low-density amorphous InGaZnO4 (5.53 g/cm³), O atom (of a hydroxyl; neighbours Ga at 1.95 Å (which has 4 O), Zn at 2.07 Å (5 O), Zn at 2.36 Å (5 O); H at 0.968 Å; 0.97 Å from the defect) at interstitial H (charge +1; as a hydroxyl; nearest metals Ga at 2.3 Å, Zn at 2.6 Å, Zn at 2.9 Å, Zn at 3.6 Å and Zn at 3.6 Å) | r2SCAN (remark: such values missed their lab check; a learned potential made the glass; includes a lasting rearrangement of the glass) | ¹⁷O quadrupole coupling constant (C_Q): -6.45 MHz | EFG asymmetry parameter η: 0.40